First-principles data

| Compound | Symmetry | Method | Result |
|---|---|---|---|
| tetragonal germanium arsenide | - | HSE06 | D(E) averaged from about 0.4 eV below to about 0.4 eV above E$_{F}$ 0.211 states/eV per atom |
| MnNiSe$_{2}$ | P$\bar{4}$m2, no. 115 | optPBE-vdW | spectral reflectance at 589 nm 44.03 %; refractive index n (λ = 589 nm) 2.967; imaginary refractive index (589 nm) 2.339; refractive index n (λ = 193 nm) 1.538; imaginary refractive index (193 nm) 1.265 |